{"formula": "InAl₃P₄ (indium aluminum phosphide)", "sg": "P-43m", "case": "Sb-on-Al substitution (SbAl), atomically ordered alloy", "xc": "HSE06 hybrid DFT", "zero phonon line (electron capture at charge +2) [eV]": 1.24, "relaxation energy (electron capture at charge +2) [eV]": 0.30, "mean phonon energy (electron capture at charge +2) [meV]": 41, "lower bound on the Huang Rhys factor (electron capture at charge +2)": 7.4, "classical barrier to nonradiative capture (electron capture at charge +2) [eV]": 0.73, "emission peak if radiative (electron capture at charge +2) [eV]": 0.94}
{"formula": "rhombohedral BaTiO₃", "case": "Rh-on-Ba substitution (RhBa)", "xc": "HSE06 hybrid DFT", "zero phonon line (hole capture at charge 0) [eV]": 2.38, "relaxation energy (hole capture at charge 0) [eV]": 2.02, "mean phonon energy (hole capture at charge 0) [meV]": 39, "classical barrier to nonradiative capture (hole capture at charge 0) [eV]": 0.02}
{"formula": "zircon-type ZrSiO₄", "case": "Ag-on-Si substitution (AgSi)", "xc": "DD-RSH-CAM", "zero phonon line (electron capture at charge -1) [eV]": 4.66, "relaxation energy (electron capture at charge -1) [eV]": 1.02, "mean phonon energy (electron capture at charge -1) [meV]": 88, "lower bound on the Huang Rhys factor (electron capture at charge -1)": 11.6, "classical barrier to nonradiative capture (electron capture at charge -1) [eV]": 3.26, "emission peak if radiative (electron capture at charge -1) [eV]": 3.64}
{"formula": "HfZrO₄ (hafnium zirconium oxide)", "sg": "P-1", "case": "Zn-on-Hf substitution (ZnHf), atomically ordered alloy", "xc": "r2SCAN with HSE06 band edges + a polaron self-interaction correction", "remark": "a charge may not be stable", "zero phonon line (electron capture at charge -1) [eV]": 4.14, "relaxation energy (electron capture at charge -1) [eV]": 1.13, "mean phonon energy (electron capture at charge -1) [meV]": 50, "lower bound on the Huang Rhys factor (electron capture at charge -1)": 22.4, "classical barrier to nonradiative capture (electron capture at charge -1) [eV]": 2.02, "emission width at 300 K (electron capture at charge -1) [eV]": 0.65}
{"formula": "LiNbO3-type LiTaO₃", "case": "Mo-on-Li substitution (MoLi)", "xc": "HSE06 hybrid DFT", "zero phonon line (hole capture at charge +3) [eV]": 2.73, "relaxation energy (hole capture at charge +3) [eV]": 1.23, "mean phonon energy (hole capture at charge +3) [meV]": 72, "lower bound on the Huang Rhys factor (hole capture at charge +3)": 17.2, "classical barrier to nonradiative capture (hole capture at charge +3) [eV]": 0.46, "emission peak if radiative (hole capture at charge +3) [eV]": 1.50}
{"formula": "rhombohedral LaAlO₃", "sg": "R-3c", "case": "Gd-on-Al substitution (GdAl)", "xc": "DD-RSH-CAM", "zero phonon line (electron capture at charge +1) [eV]": 5.22, "relaxation energy (electron capture at charge +1) [eV]": 1.56, "mean phonon energy (electron capture at charge +1) [meV]": 64, "lower bound on the Huang Rhys factor (electron capture at charge +1)": 24.4, "classical barrier to nonradiative capture (electron capture at charge +1) [eV]": 2.15, "emission peak if radiative (electron capture at charge +1) [eV]": 3.66}
{"formula": "MgZn₇Se₈ (magnesium zinc selenide)", "sg": "F-43m", "case": "Sn-on-Zn substitution (SnZn), ordered-alloy cell, site 4b, Se coordination number 4, mean interatomic distance to these Se atoms 2.47 Å", "xc": "DD-RSH-CAM", "zero phonon line (hole capture at charge +1) [eV]": 1.64, "relaxation energy (hole capture at charge +1) [eV]": 0.53, "mean phonon energy (hole capture at charge +1) [meV]": 22, "lower bound on the Huang Rhys factor (hole capture at charge +1)": 23.7, "classical barrier to nonradiative capture (hole capture at charge +1) [eV]": 0.59, "emission peak if radiative (hole capture at charge +1) [eV]": 1.11}
{"formula": "MgZnSe₂ (magnesium zinc selenide)", "sg": "P-4m2", "case": "Ti-on-Mg substitution (TiMg), atomically ordered alloy", "xc": "HSE06 hybrid DFT", "remark": "this method missed its lab check on levels", "zero phonon line (hole capture at charge 0) [eV]": 1.79, "relaxation energy (hole capture at charge 0) [eV]": 0.37, "mean phonon energy (hole capture at charge 0) [meV]": 27, "lower bound on the Huang Rhys factor (hole capture at charge 0)": 13.7, "classical barrier to nonradiative capture (hole capture at charge 0) [eV]": 1.38, "emission peak if radiative (hole capture at charge 0) [eV]": 1.42}
{"formula": "GaAlSb₂ (gallium aluminum antimonide)", "sg": "P-4m2", "case": "Ru in an interstitial position (Ruᵢ), atomically ordered alloy", "xc": "r2SCAN+rVV10 with HSE06 band edges", "remark": "a lower state may be missing; a charge may not be stable", "zero phonon line (electron capture at charge +1) [eV]": 0.87, "relaxation energy (electron capture at charge +1) [eV]": 0.13, "mean phonon energy (electron capture at charge +1) [meV]": 18, "lower bound on the Huang Rhys factor (electron capture at charge +1)": 7.0, "classical barrier to nonradiative capture (electron capture at charge +1) [eV]": 1.06, "emission width at 300 K (electron capture at charge +1) [eV]": 0.20}
{"formula": "cubic La2O3", "sg": "Ia-3", "case": "interstitial N", "xc": "r2SCAN with HSE06 band edges", "remark": "a lower state may be missing", "zero phonon line (hole capture at charge -1) [eV]": 2.57, "relaxation energy (hole capture at charge -1) [eV]": 1.24, "emission width at 300 K (hole capture at charge -1) [eV]": 0.70}